1. reaction Ru(EtCp)(dmpd)* → Ru(dmpd)* + (EtCp)* on Ru(0001) precovered with 5.0 H per nm², 1.59 nm² cell, dmpd: 2,4-dimethylpentadienyl: harmonic transition-state theory on RPBE//rev-vdW-DF2 (remark: the search may have missed a lower arrangement of the layer; DFT didn't follow the whole path; the saddle is mainly another motion than the bond's breaking; may be too fast, as any rise to the separated fragments isn't counted; the reactant is unbound in this method, so this means little) log10(k_f/s⁻¹) at 200 °C -1.0, log10(k_f/s⁻¹) at 300 °C 1.4, log10(k_f/s⁻¹) at 400 °C 3.2
2. reaction SiH3SiH* → SiH3* + SiH* on Si-terminated PtSi(011) (axes b < a < c): harmonic transition-state theory on r²SCAN+rVV10//rev-vdW-DF2 (remark: the same calculation in rev-vdW-DF2 missed its lab check on barriers) log10(k_f/s⁻¹) at 200 °C 8.9, log10(k_f/s⁻¹) at 300 °C 9.6, log10(k_f/s⁻¹) at 400 °C 10.0, log10(k_rev/s⁻¹) at 300 °C, per site at unit coverages 4.7
3. reaction Ti(CH3CH(CH3)OH)(CH3CH(CH3)O)(NH)* → Ti(CH3CH(CH3)O)(NH)* + CH3CH(CH3)OH* on N/Ti-terminated TiN(100): harmonic transition-state theory on rev-vdW-DF2 (remark: this method missed its lab check on barriers) log10(k_f/s⁻¹) at 200 °C 9.5, log10(k_f/s⁻¹) at 300 °C 10.0, log10(k_f/s⁻¹) at 400 °C 10.3
4. CHCHCC* → CHCCC* + H* on the Al-terminated Al3Ta(110) surface: harmonic transition-state theory on optB88-vdW//rev-vdW-DF2 (remark: the same calculation in rev-vdW-DF2 missed its lab check on barriers; the surface itself rearranges) log10(k_f/s⁻¹) at 200 °C -6.9, log10(k_f/s⁻¹) at 300 °C -3.4, log10(k_f/s⁻¹) at 400 °C -1.0, log10(k_rev/s⁻¹) at 300 °C, per site at unit coverages 6.7